Computed values

| crystal | space group | system | functional | remark | energy relative to the P-42c order [meV/atom] |
|---|---|---|---|---|---|
| Ag2ZnSnS4 | P-42m | P-42m order with 33% unlike pairs | LAK | doubtful: it includes the strain energy of another functional's geometry | 224.1 |